{"compound": "SiH2I2 adsorbed on Co/Si-terminated CoSi(100) precovered with 1.9 (EtCp) per nm²", "system": "1.56 nm² cell", "method": "r2SCAN+rVV10//rev-vdW-DF2", "remark": "the same calculation in rev-vdW-DF2 missed its lab check on clean surfaces; it may split as it lands; an adsorbate has partly split; an adsorbed state may be short-lived; the slab's lower magnetic state isn't used; the clean surface's cell may differ in width", "change in E_ads with respect to the pristine surface (positive = less strongly bound) [eV]": 0.18}
{"compound": "Rh(C2H4)2(acetylacetonato) complex on Rh(211) pre-dosed with 7.9 O per nm²", "system": "1.78 nm² cell, acac: acetylacetonate", "method": "r2SCAN+rVV10//rev-vdW-DF2", "remark": "the same calculation in rev-vdW-DF2 missed its lab check on clean surfaces; the surface itself rearranges; the slab's lower magnetic state isn't used; it binds differently on the clean surface", "change in E_ads with respect to the pristine surface (positive = less strongly bound) [eV]": 1.34}
{"compound": "CH3OH adsorbed on Mo(110) precovered with 1.1 PhMe per nm²", "system": "1.75 nm² cell", "method": "RPBE//rev-vdW-DF2", "remark": "the same calculation in rev-vdW-DF2 missed its lab check on clean surfaces; the clean surface's cell may differ in width", "change in E_ads with respect to the pristine surface (positive = less strongly bound) [eV]": 0.12}
{"compound": "Ru(PF3) adsorbed on Ru(0001) precovered with 5.9 CO per nm²", "system": "1.02 nm² cell", "method": "r2SCAN+rVV10//rev-vdW-DF2", "remark": "the same calculation in rev-vdW-DF2 missed its lab check on clean surfaces; a bond is so stretched that an adsorbate may be little more than its pieces; a ligand is bound by another atom than usual", "change in E_ads with respect to the pristine surface (positive = less strongly bound) [eV]": 0.43}
{"compound": "SiH2Cl2 adsorbed on Ru/Si-terminated CsCl-type RuSi(110) precovered with 14.4 Si per nm²", "system": "0.97 nm² cell", "method": "rev-vdW-DF2", "remark": "this method missed its lab check on clean surfaces; an adsorbed state may be short-lived; it may split as it lands; it binds differently on the clean surface", "change in E_ads with respect to the pristine surface (positive = less strongly bound) [eV]": 1.31}
{"compound": "Ru(acac)2(CO)2 adsorbed on Al-terminated RuAl(100) precovered with 14.9 Al per nm²", "system": "1.61 nm² cell, acac: acetylacetonate", "method": "r2SCAN+rVV10//rev-vdW-DF2", "remark": "the same calculation in rev-vdW-DF2 missed its lab check on clean surfaces; the program warned about an electronic state; an adsorbed state may be short-lived; the layer is metastable; the clean surface was searched harder than the layer; it binds differently on the clean surface", "change in E_ads with respect to the pristine surface (positive = less strongly bound) [eV]": 2.79}
{"compound": "TiBr4 on the CH3-modified Al3Ti(110) slab (aluminum termination, initial CH3 surface density 7.1 per nm²)", "system": "1.4 nm² of surface per periodic cell", "method": "r2SCAN+rVV10//rev-vdW-DF2", "remark": "the same calculation in rev-vdW-DF2 missed its lab check on clean surfaces; an adsorbed state may be short-lived; may include the slab's own magnetism; the program warned about an electronic state; the layer has a lower arrangement that the search missed; the search may have missed a lower arrangement of the layer; the layer is metastable; it binds differently on the clean surface", "change in E_ads with respect to the pristine surface (positive = less strongly bound) [eV]": 2.02}
{"compound": "SiH2I2 adsorbed on Si-terminated tetragonal MoSi2(112) precovered with 3.6 (Cp) per nm²", "system": "1.65 nm² of surface per periodic cell", "method": "rev-vdW-DF2", "remark": "this method missed its lab check on clean surfaces; the search may have missed a lower arrangement of the layer; the clean surface's cell may differ in width", "change in E_ads with respect to the pristine surface (positive = less strongly bound) [eV]": 0.23}
{"compound": "Al(C2H5)3 on iPr-amd-precovered Al/Ni-terminated NiAl(110) (1.2 iPr-amd/nm²)", "system": "1.64 nm² cell, iPr-amd: N,N'-diisopropylacetamidinate", "method": "RPBE//rev-vdW-DF2", "remark": "the same calculation in rev-vdW-DF2 missed its lab check on clean surfaces; the layer rearranges into a higher form than its reference, and a lower one may exist; the clean surface's cell may differ in width", "change in E_ads with respect to the pristine surface (positive = less strongly bound) [eV]": 1.39}
{"compound": "MoF6 adsorbed on a silicon-terminated Mo3Si(110) slab precovered with 17.7 molybdenum atoms per nm²", "system": "1.35 nm² of surface per periodic cell", "method": "r2SCAN+rVV10//rev-vdW-DF2", "remark": "the same calculation in rev-vdW-DF2 missed its lab check on clean surfaces; it may split as it lands; it binds differently on the clean surface", "change in E_ads with respect to the pristine surface (positive = less strongly bound) [eV]": -3.90}
{"compound": "Ni(dmap)2 adsorbed on Ni/Si-terminated NiSi(111) precovered with 3.9 I per nm²", "system": "1.54 nm² cell, dmap: 1-dimethylamino-2-propoxide", "method": "rev-vdW-DF2", "remark": "this method missed its lab check on clean surfaces; an adsorbed state may be short-lived", "change in E_ads with respect to the pristine surface (positive = less strongly bound) [eV]": 0.84}
{"compound": "WO2Cl2 on Si-terminated tetragonal WSi2(112) with 14.5 preadsorbed Si atoms/nm²", "system": "1.24 nm² of surface per periodic cell", "method": "rev-vdW-DF2", "remark": "this method missed its lab check on clean surfaces; the surface itself rearranges; it may split as it lands; the search may have missed a lower arrangement of the layer", "change in E_ads with respect to the pristine surface (positive = less strongly bound) [eV]": 0.72}
{"compound": "SiHI2 on δ-Ni2Si(100) in the b < a < c setting, Ni-terminated, precovered with CH2CHCH2 (2.9 nm⁻²)", "system": "1.05 nm² of surface per periodic cell", "method": "r2SCAN+rVV10//rev-vdW-DF2", "remark": "the same calculation in rev-vdW-DF2 missed its lab check on clean surfaces; the layer rearranges into a higher form than its reference, and a lower one may exist; an adsorbed state may be short-lived", "change in E_ads with respect to the pristine surface (positive = less strongly bound) [eV]": 1.13}
{"compound": "adsorbed AlH(CH3) on Me-amd-precovered (2.5 nm⁻²) Al/Sc-terminated Al3Sc(111)", "system": "2.03 nm² cell, Me-amd: N,N'-dimethylacetamidinate", "method": "RPBE//rev-vdW-DF2", "remark": "the same calculation in rev-vdW-DF2 missed its lab check on clean surfaces; an adsorbed state may be short-lived; the clean surface's cell may differ in width", "change in E_ads with respect to the pristine surface (positive = less strongly bound) [eV]": 0.50}
{"compound": "TiCl4 adsorbed on the CH3-precovered, Si-terminated C54-TiSi2(111) surface (8.8 CH3/nm²)", "system": "1.36 nm² of surface per periodic cell", "method": "r2SCAN+rVV10//rev-vdW-DF2", "remark": "the same calculation in rev-vdW-DF2 missed its lab check on clean surfaces; the surface itself rearranges; an adsorbed state may be short-lived; may include a further rebuilding of the surface; it binds differently on the clean surface", "change in E_ads with respect to the pristine surface (positive = less strongly bound) [eV]": 0.19}
{"compound": "SiH2I2 adsorbed on Si-terminated IrSi(011) (axes b < a < c) precovered with 4.4 PF3 per nm²", "system": "1.57 nm² of surface per periodic cell", "method": "RPBE//rev-vdW-DF2", "remark": "the same calculation in rev-vdW-DF2 missed its lab check on clean surfaces; an adsorbed state may be short-lived; it may split as it lands; it binds differently on the clean surface", "change in E_ads with respect to the pristine surface (positive = less strongly bound) [eV]": -0.05}
{"compound": "SiH3SiH2SiH2 adsorbed on a silicon-terminated NbSi2(10-12) slab precovered with 9.1 chlorine atoms per nm²", "system": "1.53 nm² of surface per periodic cell", "method": "r2SCAN+rVV10//rev-vdW-DF2", "remark": "the same calculation in rev-vdW-DF2 missed its lab check on clean surfaces; the surface itself rearranges; the layer rearranges into a higher form than its reference, and a lower one may exist; an adsorbed state may be short-lived; the layer has a lower arrangement that the search missed; the search may have missed a lower arrangement of the layer; may include a further rebuilding of the surface", "change in E_ads with respect to the pristine surface (positive = less strongly bound) [eV]": 0.93}
{"compound": "AlCl3 adsorbed on Al-terminated θ-CuAl2(001) precovered with 2.2 acac per nm²", "system": "1.83 nm² cell, acac: acetylacetonate", "method": "RPBE//rev-vdW-DF2", "remark": "the same calculation in rev-vdW-DF2 missed its lab check on clean surfaces; the surface itself rearranges; the layer rearranges into a lower form than its reference; the clean surface's cell may differ in width", "change in E_ads with respect to the pristine surface (positive = less strongly bound) [eV]": 0.63}
{"compound": "SiH2I2 adsorbed on Si-terminated CoSi2(111) precovered with 0.7 iPr-dad per nm²", "system": "1.49 nm² cell, iPr-dad: 1,4-diisopropyl-1,4-diazabutadiene", "method": "r2SCAN+rVV10//rev-vdW-DF2", "remark": "the same calculation in rev-vdW-DF2 missed its lab check on clean surfaces; the clean surface's cell may differ in width", "change in E_ads with respect to the pristine surface (positive = less strongly bound) [eV]": -0.13}